DFT results

* triclinic C3H5N9 (P-1), pressure: 4.5 GPa: r²SCAN+D3(BJ)-ATM (remark: doubtful) hole effective mass (harmonic mean over directions) 4.383 mₑ
* Ti2Co5NiAl4 (I4/mmm), +0.5% uniaxial strain along [001]: BLYP density of states N(E) averaged over approximately EF ± 0.4 eV 0.681 states/eV per atom
* tetragonal Sr2Sc2O5 (P4/mmm): vdW-DF2 (remark: without LO-TO splitting) highest phonon wavenumber at q = 0 (without LO–TO splitting) 736 cm-1
* monoclinic HfSnPtTe6 (Cm): MACE-MPA-0 (machine-learned potential) mean atomic volume 31.2 A^3/atom
* orthorhombic C3H7NO2Se (P212121): r²SCAN+D3(BJ)-ATM (remark: doubtful) hole effective mass (harmonic mean over directions) 7.688 mₑ
* PtCoO2 (R-3m): r²SCAN+rVV10+SOC density of states N(E) averaged over approximately EF ± 0.2 eV 0.113 states/eV per atom
* cubic NbCoCu4 (F-43m): PET-OMat-S (machine-learned potential) bulk modulus K 164 GPa
* orthorhombic Pb2MgZnSe4 (Pmmm), lattice fixed to that of Pb2CdZnSe4: HSE06 hybrid DFT theoretical E_gap 0.00 eV